ZrC in Fm-3m, interstitial O, most stable site, O takes a site of C and pushes that atom out, O next to 6 Zr and 1 C, host C displaced off the lattice sites | DFT-r2SCAN | shortest O-Zr distance: 2.38 Å | shortest O-C distance: 2.86 Å | distance of O from the nearest ideal C site (a vacated one): 0.07 Å